Simulation summary

the gas-phase protolysis TaH3Cp2 + CH3OH → TaH3(CH3O)Cp + CpH was studied in PBE0-D3(BJ)//ωB97X-D3(BJ) (remark: the same calculation in ωB97M-V missed its lab check on activation energies), where its activation enthalpy at 298 K (from separated reactants, singlet path) equals 131.8 kJ/mol.

Within ωB97X-D3(BJ), the reactant complex of the gas-phase protolysis MoCp2Cl2 + CH3OH → Mo(CH3O)CpCl2 + CpH (spin singlet) is found to have a Mo-C distance (bond that the reaction breaks) of 2.25 Å, a Mo-C Mayer bond order (bond that the reaction breaks) of 2.58, a H-O distance (bond that the reaction breaks) of 0.98 Å, a H-O Mayer bond order (bond that the reaction breaks) of 0.91, a Mo-O distance (bond that the reaction forms) of 3.80 Å and a Mo-O Mayer bond order (bond that the reaction forms) of 0.00.

Within r2SCAN on r2SCAN+rVV10 geometries, a Cl atom (in BCl2; bonded to B, and to Si of the surface) of reacted BCl3 (split into BCl2 (on C and Si) and Cl (on Si)) on clean 4H-SiC (11-20) (surface coverage 0.93 nm⁻²) (remark: other products may be lower) is found to have a Bader charge of Cl (ground state) of -0.72 e, a Bader charge of Cl (with the core hole, counting its charge) of -0.05 e and an adsorbate's gain of Bader electrons with the core hole (which overstates the charge transfer) of 0.32.

A surface O atom (bonded to 5 Al; 2.1 Å below the adsorbate-free surface's top heavy atom; one of 3 alike) beside reacted SiMe2Cl2 (split into C2H6ClSi (on O) and Cl (on Al)) on clean (0001) face of Al2O3 in the alpha phase (surface coverage 0.73 nm⁻²) was studied in HSE06 ΔSCF on r2SCAN+rVV10 geometries (remark: its lab check passed, but had no case like this; other products may be lower), where its core-level O 1s binding energy (from the vacuum level of the adsorbate-free surface, calibrated to one measured line) equals 535.78 eV and its core-level O 1s binding-energy shift (relative to the substrate's own line) equals 0.54 eV.

Within PBEsol ΔSCF on r2SCAN+rVV10 geometries, a Hf atom (in C12H33HfN4; bonded to 4 N, and to 2 O of the surface) of reacted Hf(NEtMe)4 (turned into C12H33HfN4 (with H from the slab, on Hf and O)) on hydroxylated m-HfO2(-111) with 2.3 terminal OH, 2.3 bridging OH and 2.3 H2O per nm² (surface coverage 0.76 nm⁻²) (remark: not checked against measurements; other products may be lower; less sure for a transition metal in a compound) is found to have a core-level Hf 4f7/2 binding-energy shift (relative to Hf bonded to 4 N in gaseous Hf(NEtMe)4) of 0.49 eV.

substitutional N on an O site near the amorphous HfO2/amorphous InGaZn4O7 interface (site in the amorphous InGaZn4O7 film, 4.0 Å off interface 2, bonds to 1 gallium and 2 zinc) was studied in TASK (remark: one site in one model; includes a wider rearrangement of the stack; not converged with the cell's size; an unsure charge correction; the same calculation in HSE06 missed its lab check), where its effective correlation energy U (charge +4) equals -1.13 eV.

Within RPBE on r2SCAN geometries, vacancy-mediated Pt diffusion in Ti2CN [I41/amd] (alloy with ordered site occupancy, diffusing atom at a Ti lattice site, forming a pair with a missing Ti atom) (remark: the same calculation in r2SCAN missed its lab check) is found to have an activation energy of diffusion at a fixed vacancy concentration of 2.94 eV.

Within r2SCAN+rVV10//rev-vdW-DF2, Ni(dmap)2 adsorbed on Ni/Si-terminated NiSi(111) (dmap: 1-dimethylamino-2-propoxide) (remark: the same calculation in rev-vdW-DF2 missed its lab check on binding energies; some starts fell apart, so it may be short-lived) is found to have a harmonic free energy of adsorption at 10 Pa (200 °C) of -3.72 eV, a harmonic free energy of adsorption at 10 Pa (300 °C) of -3.44 eV and a harmonic free energy of adsorption at 10 Pa (400 °C) of -3.17 eV.

An N atom (in C4H13N2OZr; bonded to 2 C and Zr, and to Ga of the surface) of the adsorbed product of the step O-Zr(NMe2)3* + H2O → O-Zr(NMe2)2(OH)* + HNMe2 (earlier: Zr(NMe2)4 binds at O-H and loses NMe2 as HNMe2) on amorphous InGaZnO4 with 6.9 OH groups/nm² (surface coverage 0.86 nm⁻²) was studied in r2SCAN on r2SCAN+rVV10 geometries (remark: one small patch, and a learned potential made the glass; the surface is metastable, as it has a lower form; the product may have lower forms), where its Bader charge of N (ground state) equals -1.28 e, its Bader charge of N (with the core hole, counting its charge) equals -1.21 e and its adsorbate's gain of Bader electrons with the core hole (which overstates the charge transfer) equals 0.25.

Within r2SCAN+rVV10//rev-vdW-DF2, the reaction H2O2* → 2 OH* on Rh(111) precovered with 1.3 hfac per nm² (1.57 nm² cell, hfac: hexafluoroacetylacetonate) (remark: the same calculation in rev-vdW-DF2 missed its lab check on clean surfaces' barriers; the saddle is mainly another motion than the bond's breaking; the slab's lower magnetic state isn't used) is found to have a reverse activation barrier from the separately adsorbed products of 3.05 eV.

Within RPBE, Cl_Mo at the coincidence interface of tetragonal MoSi2(110) with elemental Ru(0001) (A = 1.24 nm² per solute, coincidence lattice of 7:19 surface meshes, azimuthal rotation 4.2°, Ru strained by 1.6% and 1.3%) (remark: not checked against measurements; an idealized interface, with no sites tried inside the Ru) is found to have a segregation energy from a substitutional site in bulk MoSi2 (negative if bound) (most stable site) of -2.83 eV.

the second transition state in the aqueous cleavage of the Si-Ge bond of SiH2-Ge on an edge of a ten-atom cage cut from silicon and capped with H, as on a (100) face, with Si elsewhere (a cluster model of SiGe) by OH⁻ (3 further explicit waters, etchant at 1 mol/L, direct path with no adduct; at this point: H transfer) was studied in B3LYP-D4/C-PCM, where its Si-Ge distance (bond to the leaving group) equals 4.170 Å and its magnitude of the imaginary frequency equals 1371 cm-1.

A Zn atom (bonded to 5 O; 3.08 Å from the defect) at interstitial H (charge +1; as a hydroxyl; nearest metals Zn at 2.4 Å, In at 2.5 Å, In at 2.6 Å, In at 2.7 Å and In at 3.0 Å) in a-InGaZnO (In:Ga:Zn = 5:1:6) was studied in DFT-r2SCAN (remark: not checked against measurements; a learned potential made the glass; the structure isn't a minimum in HSE06; without the cell's charged background, about 0.2 eV higher per unit of positive charge; with the core hole its sign may differ), where its initial-state Zn 1s binding-energy shift (relative to its element's mean in the defect-free film) equals -0.26 eV and its initial-state Zn 1s binding-energy shift (relative to the same atom without the defect) equals 0.11 eV.

The band of the antisymmetric C-H stretch of CH3 bonded to Ir (2 modes per cell) at the reacting site after the step SiMe3* → SiMe2* + Me* (earlier: SiMe3(NMe2) dissociates at its bond to NMe2) on bare Ir(111) surface (lateral cell size 1.0 nm²) was studied in r2SCAN+rVV10 (remark: the product may have lower forms), where its mean length of the stretching bonds equals 1.093 Å and its Cartesian force constant between the bond's two atoms (along the bond) equals 30.1 eV/Å².

The adsorbed product of the step WF5* → WF4* + F* (earlier: WF6 dissociates at its bond to F) on clean (100) surface of germanium with p(2×2) ordering of buckled dimers (surface coverage 0.78 nm⁻²) was studied in r2SCAN on r2SCAN+rVV10 geometries (remark: the product may have lower forms), where its shift of the vacuum level by the adsorbate (relative to the adsorbate-free surface) equals 0.94 eV.

Al-terminated Ni2Al3(10-11) with an adsorbed I atom was studied in rev-vdW-DF2, where its zero-point energy change on adsorption equals 0.01 eV, its net Bader charge on the adsorbate equals -0.73 e, its work function change on adsorption (one adsorbate per 1.21 nm²) equals 0.21 eV and its highest harmonic wavenumber of the adsorbate equals 103 cm-1.

Within DFT-r2SCAN, a Si dangling bond (backed by two N and one O) with added Cl near the interface of Si2N2O on Si(001) (3.4 Å into the amorphous Si2N2O from interface 2) (remark: one site in one model; the site was built around H, so may be tight; a lower structure may be missing; not checked against measurements) is found to have a binding energy (positive if bound) relative to a free Cl atom (charge 0 before and after) of 2.65 eV, a binding energy (positive if bound) relative to a free Cl atom (Fermi level at the VBM of Si) of 1.30 eV, a binding energy (positive if bound) relative to a free Cl atom (Fermi level at mid-gap of Si) of 1.67 eV and a binding energy (positive if bound) relative to a free Cl atom (Fermi level at the CBM of Si) of 2.05 eV.

An O atom (bonded to 4 In at 2.08 to 2.28 Å) in a-InGaZnO (In:Ga:Zn = 3:1:1) (undefected host, quenched structure no. 8) was studied in r2SCAN with semicore states (remark: such values missed their lab check; a learned potential made the glass), where its quadrupole coupling C_Q of ¹⁷O equals -1.16 MHz.

Si on Al's site near the interface of Al2O3 on Si(001) (interface 2 (bottom Si(001) face against a-Al2O3), d = 3.6 Å into the Al2O3, site bonded to 4 O atoms) was studied in HISS (remark: one site in one model; shallow levels aren't counted; includes a wider rearrangement of the stack), where its stable charge across the gap of Si equals 1 e.

Within B3LYP-D4/C-PCM, the third transition state in the aqueous cleavage of the Sn-O bond of SnF3-OSi(OH)3 (a cluster model of a silicate of Sn) by HF (3 further explicit waters, etchant at 1 mol/L, a path on which the metal first binds the new group; at this point: Sn-O breaks) is found to have a Sn-O distance (bond to the leaving group) of 2.791 Å and a magnitude of the imaginary frequency of 58 cm-1.

An O atom (neighbours Zn at 2.00 Å (which has 4 O), In at 2.06 Å (4 O), In at 2.18 Å (6 O), In at 2.33 Å (6 O); 3.22 Å from the defect) at an O vacancy (charge 0; the missing O was bonded to 3 In and 1 Zn; nearest metals In at 1.8 Å, Zn at 2.4 Å, In at 2.6 Å, In at 2.7 Å and In at 3.0 Å) in indium zinc oxide (amorphous, 5 In per 1 Zn) (broadened by 1 eV, energy scale aligned to the experimental peak of ZnO) was studied in r2SCAN with a full core hole (remark: not checked against measurements; a learned potential made the glass; it may ionize in a larger cell), where its peak cross-section of the O K-edge absorption (1st of 2 peaks) equals 0.97 Mb and its peak cross-section of the O K-edge absorption (2nd of 2 peaks) equals 0.68 Mb.

Within optB86b-vdW, the AbbA BcA-stacked HfSSe/GaSe heterobilayer with HfSSe on top (Se-Hf-S from the bottom) (stacking order: bottom → top, anions: uppercase, in-plane lattices: strained to match) (remark: not checked against measurements) is found to have a valence band maximum relative to the vacuum above of -5.897 eV and a conduction band minimum relative to the vacuum above of -5.110 eV.

the aqueous oxidation of the Ga-Sb bond of GaCl2(H2O)-SbH2 (a cluster model of GaSb) by Br2 (3 further explicit waters, etchant at 1 mol/L, multistep oxidation) was studied in ωB97M-V/C-PCM//B3LYP-D4 (remark: this method missed its lab check; the change with temperature is unreliable; a deeper minimum may come first, from which it would be higher; rough, as its top isn't a saddle; the metal has fewer neighbors than in many solids, so may react far more easily than its film; the metal may hold too few waters; ωB97M-V's barriers on metals are below measured ones), where its log10 of the Eyring rate per bond in s⁻¹ (80 °C, 1 mol/L of etchant) equals 10.7.

HCl adsorbed on Si-terminated TaSi2(10-12) precovered with 5.2 Cl per nm² (1.53 nm² cell) was studied in optB88-vdW//rev-vdW-DF2 (remark: the same calculation in rev-vdW-DF2 missed its lab check on clean surfaces), where its adsorption energy (negative if bound) equals -0.38 eV and its change in adsorption energy from the clean surface (positive if weaker) equals -0.11 eV.